Crystal	Space group	System	Functional	Remark	Result
the gas-phase dissociative electron attachment e⁻ + InCpMe → InMe + Cp⁻	-	-	CCSD(T)//ωB97X-D3(BJ)	not checked against measurements	thermodynamic threshold (T = 0 K) -0.62 eV
c-[C(CH3)(NCH3)N(CH3)Si]* → SiC(CH3)(NCH3)2* on Ru(10-11)	-	-	optB88-vdW//rev-vdW-DF2	not checked against measurements; a pose with a barely broken bond is lower	reaction energy relative to isolated adsorbed species, without coadsorbate interactions 0.71 eV
monoclinic hafnium(IV) oxide	-	Se substituting for O, on the O site with 3 Hf neighbours at a mean 2.08 Å, net spin 1 μB at charge +1 and 0 μB at charge 0	DD-r2SCAN	it has rearranged away from the named sites; one charge is never the lowest (negative U); such barriers missed their lab check, and real ones can be far lower	classical electron trapping barrier from configuration-coordinate potential energy curves, defect charge +1 before capture 1.41 eV; electron capture barrier from Marcus theory (initial charge state +1) 1.96 eV
substrate-free ZrO2 film with a thickness of 6 cation layers, cut parallel to the (001) plane of the polar Pca21 crystal	-	polar axis c, with 1 × (O²⁻ added on the positive face and O²⁻ taken off on the negative face) per 27 Å² cell, faces named by its polarization as cut	one-shot HSE06 on r2SCAN+rVV10 orbitals and geometries	not checked against measurements	bulk energy of the parent phase with respect to monoclinic P21/c bulk 62.4 meV per cation
MeSH adsorbed on bare CoSi2(111), ending in a Si-Co-Si trilayer	-	coverage 0.91 per nm², intact	RPBE	not checked against measurements	binding energy to the surface (negative if bound) -0.32 eV
CdSnO3 in its ilmenite form	-	stress-free	r2SCAN+rVV10	not checked against measurements; the ilmenite-type cell's phonons weren't tested	excess energy over the perovskite form 9.9 meV per formula unit
the gas-phase reaction Ti(NMe2)3(OiPr) → Ti(NMe2)3 + OiPr	-	-	a collision-limit estimate on ωB97M(2)//PBE0-D3(BJ)	not checked against measurements	maximum possible log10 k∞ at 200 °C, k∞ in s⁻¹ -31.2; maximum possible log10 k∞ at 300 °C, k∞ in s⁻¹ -22.3; maximum possible log10 k∞ at 400 °C, k∞ in s⁻¹ -16.1
amorphous phase of InGaZnO4 (3 K/ps quench)	-	In atom (neighbours O at 2.00, 2.05 and 2.27 Å; H at 1.81 Å; nearest metal Zn at 3.25 Å; 1.81 Å from the defect) at an O vacancy holding two H (charge 0; as two H on metals; the missing O was bonded to 2 In and 1 Zn; nearest metals In at 2.0 Å, In at 2.1 Å, Zn at 2.2 Å, Ga at 2.9 Å and Zn at 3.3 Å)	HSE06 ΔSCF on r2SCAN geometries	not checked against measurements; a learned potential made the glass	In 3d binding energy relative to the average for indium in the defect-free film 0.51 eV
columbium (Nb)	Im-3m, No. 229	substitutional Au solute on the Nb site at a coherent (112) twin boundary, after sliding sideways from the ideal structure	RPBE on r2SCAN geometries	not checked against measurements	E_seg at the site nearest the fault plane, negative for binding -0.023 eV
gas-phase reaction [Ag(OEt)]2 → 2 Ag(OEt)	-	-	ωB97M(2)//PBE0-D3(BJ)	not checked against measurements	enthalpy of dissociation at 298 K 185.2 kJ mol⁻¹
gas-phase dissociative ionization e⁻ + iPrOH → OiPr + H⁺ + 2 e⁻	-	parent molecule: isopropanol	r2SCAN-D4//ωB97X-D3(BJ)	-	thermodynamic threshold (T = 0 K) 17.83 eV
SiPh(OMe)3 adsorbed on amorphous Al2O3 with 7.2 OH per nm²	-	coverage 0.45 per nm², intact	r2SCAN+rVV10	not checked against measurements; one small patch, and a learned potential made the glass; the surface is metastable, as it has a lower form	binding energy to the surface (negative if bound) -1.67 eV
pair of neutral I and Au atoms in vacuum	-	lowest electronic state found, head-on collision, by centre-of-mass energy	scalar-relativistic MP2	not checked against measurements	r_min at 1000 eV 0.776 angstrom; r_min at 3000 eV 0.570 angstrom
the aqueous cleavage of the Si-N bond of SiF2-NH in the ring SiF2NH(SiH2NH)2 (a cluster model of silicon nitride) by HF2⁻	-	3 further explicit waters, etchant at 1 mol/L, associative path	LC-ωPBE-D3(BJ)/SMD//B3LYP-D4	this method missed its lab check	Gibbs free energy of the product complex relative to the separated reactants at 25 °C -65.7 kJ mol⁻¹
amorphous Al2O3 film on bixbyite-phase In2O3(001)	-	In atom (bonded to 6 O at 2.12 to 2.24 Å; 5.9 Å into the bixbyite In2O3 from the interface) in a stack	HSE06 hybrid DFT	one small model of the interface	IAO atomic charge of indium in the electronic ground state 1.22 e
carborundum (SiC)	P6_3mc, No. 186	(3,3) SF on the (0001) plane, 4H polytype, Zhdanov numbers counted towards the Si face, repeated every 55 Å	r2SCAN meta-GGA	not checked against measurements	calculated bandgap narrowing 0.239 eV; ΔE_v relative to the perfect crystal 0.013 eV; CBM shift relative to the perfect crystal -0.226 eV
AlCl3/α-quartz SiO2(0001), geminal silanol density 9.7 nm⁻²	-	coverage 0.70 per nm², intact	r2SCAN+rVV10	-	net Bader charge of the adsorbate 0.03 e; adsorption-induced vacuum level shift 0.61 eV
fluorite-type NiSi2(111)/N (8 nm⁻²)/NiSi2(111) junction with both leads Si-terminated	-	listed from the bottom up, close-packed rows parallel, the two leads twinned	PBEsol + Landauer transport	the same calculation in r2SCAN missed its lab check on sharp joins of pure metals; an idealized interface; a lower structure may exist	resistance–area product (RA) 6.01 fΩ m²; mean electron reflection probability 78.6 %; G/A (Landauer) 0.1307 ×10¹⁵ S/m²
the reaction CH3C(O)CC(CH)O* → CH2C(O)CC(CH)O* + H* on Mo(110)	-	-	harmonic transition-state theory on RPBE//rev-vdW-DF2	-	log10 k_fwd (s⁻¹) at 200 °C 3.7; log10 k_fwd (s⁻¹) at 300 °C 5.3; log10 k_fwd (s⁻¹) at 400 °C 6.4; log₁₀(k_−1/s⁻¹), reverse step, per site with θ = 1 for each reacting adsorbate, T = 300 °C 5.7
LaCuGe2	Cmcm, No. 63	r2SCAN structure, axes c < a < b	r2SCAN + SOC	-	Sharvin conductance per unit area through the (111) plane 0.304 ×10¹⁵ S/m²
amorphous In-Ga-Zn oxide (In:Ga:Zn = 2:1:1)	-	O atom (of a hydroxyl; neighbours Ga at 1.89 Å (which has 4 O), Zn at 2.04 Å (5 O); H at 1.005 Å; 1.0 Å from the defect) at interstitial H (charge +1; as a hydroxyl; nearest metals Zn at 2.3 Å, Ga at 2.4 Å, Zn at 2.9 Å, Zn at 3.0 Å and In at 3.0 Å)	r2SCAN ΔSCF	a learned potential made the glass; the structure isn't a minimum in HSE06; without the cell's charged background, about 0.2 eV higher per unit of positive charge	O 1s binding energy relative to the average for oxygen in the defect-free film 1.25 eV
gaseous RuMeF3⁻	-	quartet, anion of: trifluoro(methyl)ruthenium	B2GP-PLYP-D3(BJ)//ωB97X-D3(BJ)	-	electronic spin-state splitting E_doublet − E_quartet 0.62 eV
a-In–Ga–Zn–O with cation ratio In:Ga:Zn = 5:1:6	-	O atom (bonded to 1 In and 3 Zn; 3.64 Å from the defect) at an O vacancy (charge +2; the missing O was bonded to 2 In and 1 Ga; nearest metals In at 2.2 Å, Ga at 2.5 Å, Zn at 3.2 Å, Zn at 3.3 Å and In at 3.3 Å)	LAK on r2SCAN geometries	such values missed their lab check; a learned potential made the glass; includes a lasting rearrangement of the glass; the sign means little, as η is near 1	¹⁷O QCC (C_Q) 1.88 MHz
wurtzite zinc monoxide	-	Sn substituting for Zn, charge +2, atom: O with 1 Sn at 1.97 Å and 3 Zn at 2.07 to 2.09 Å, 2.0 Å from the defect	r2SCAN ΔSCF	such values missed their lab check	O 1s binding energy shift with respect to the pristine bulk 1.78 eV; initial-state term of ΔE_B(O 1s) (defective minus perfect crystal) 1.92 eV; core-hole screening component of the oxygen 1s XPS chemical shift vs. the defect-free crystal -0.14 eV